First-principles data

r2SCAN+rVV10 gives one H2O molecule in a-HfO2 (at one cell's lowest site, centred 2.08 Å from the nearest atom of the undisturbed glass, closest contact H to O 1.43 Å, at rest) (remark: a learned potential made the glass; bonds of the glass change; for the intact gas, which may also react with the glass) a Bader charge q_mol of the molecule of -0.04 e, a maximum intramolecular bond distance of 1.033 angstrom, a largest atomic displacement u_max (glass atoms only) of 0.71 angstrom and an energy cost of deforming the glass of 0.61 eV.